First-principles data

At the r²SCAN level, CoSi2 on Si, type B, 3/3 Ge in plane 1, doped to 3 × 10²⁰ cm⁻³ shows an energy barrier for electrons of 0.249 eV, a depth of E$_{F}$ in the slab's own bands of 0.00 eV and a log₁₀ ρ$_{c}$ (p-type) of -8.51 Ω cm².
According to PBE, the Al contact to GaP(110) with 2 monolayers of interfacial ZnS has an energy barrier for electrons of 1.77 eV, a log₁₀ D(E$_{midgap}$) of 13.31 per eV and cm², an ideal work of adhesion of 0.992 J m⁻² and an interface slope parameter S of 0.16.
At the LDA level, Rh on 3-plane MgS on GaP(110) shows an energy barrier for electrons of 2.08 eV, a log₁₀ D(E$_{midgap}$) of 12.10 per eV and cm², an ideal work of adhesion of 1.59 J m⁻² and an interface slope parameter S of 0.34.
At the r²SCAN level, NiSi2 on Si, type A, 1/3 Al in plane 1, doped to 3 × 10²⁰ cm⁻³ shows an energy barrier for electrons of 0.775 eV, a depth of E$_{F}$ in the slab's own bands of 0.015 eV and a log₁₀ ρ$_{c}$ (p-type) of -9.18 Ω cm².
At the LDA level, Ti on Si(110) shows an energy barrier for electrons of 0.776 eV, an ideal work of adhesion of 6.45 J m⁻² and an interface slope parameter S of 0.097. Experimentally, Ti on Si has a Schottky barrier for electrons of 0.5 eV (n-type Si).
According to PBE, the Ir contact to GaP(110) with 3 monolayers of interfacial ZnS has an energy barrier for electrons of 1.40 eV, a log₁₀ D(E$_{midgap}$) of 12.40 per eV and cm² and an ideal work of adhesion of 1.00 J m⁻².
According to PBE, aluminum on the (110) surface of silicon has an energy barrier for electrons of 0.976 eV, an ideal work of adhesion of 2.13 J m⁻² and an interface slope parameter S of 0.092. Experiment gives Al on Si a Schottky barrier for electrons of 0.72 eV (n-type, typical value).
At the r²SCAN level, the Ag contact to GaP(110) with 3 monolayers of interfacial ZnS shows an energy barrier for electrons of 1.53 eV.
At the LDA level, the Si(110) substrate coated successively with 2-plane AlP, H and Al shows an energy barrier for electrons of 0.852 eV, a log₁₀ D(E$_{midgap}$) of 13.46 per eV and cm² and an ideal work of adhesion of 0.853 J m⁻².
According to LDA, Rh on 1-plane Si on GaP(110) has an energy barrier for electrons of 1.67 eV, a log₁₀ D(E$_{midgap}$) of 13.97 per eV and cm² and an ideal work of adhesion of 2.99 J m⁻².
At the PBEsol interface lineup with HSE06 bulk band edges including spin-orbit coupling level, the Zr$_{3}$Si$_{5}$ contact to 3 × 10²⁰ cm⁻³ doped Si with 1/3 monolayer of Al in atomic plane 2 shows an energy barrier for electrons of 0.438 eV.